DFT results

When an isolated neutral Ge–Re atom pair (most stable electronic state found, E = 0 for the dissociated atoms) is calculated with scalar-relativistic r²SCAN (remark: not checked against measurements), the interaction potential at an internuclear distance of 0.35 Å is 8288.5 eV, the interaction potential at an internuclear distance of 0.4 Å is 5627.6 eV, the interaction potential at an internuclear distance of 0.45 Å is 3956.3 eV, the interaction potential at an internuclear distance of 0.5 Å is 2843.9 eV, the interaction potential at an internuclear distance of 0.6 Å is 1493.5 eV and the interaction potential at an internuclear distance of 0.7 Å is 817.4 eV.
We ran r²SCAN+rVV10//rev-vdW-DF2 on the reaction Ti(NH2)F3* → Ti(NH)F3* + H* on N/Ti-terminated TiN(100) (remark: the same calculation in rev-vdW-DF2 missed its lab check) and found that its activation energy from the adsorbed reactant is 1.41 eV.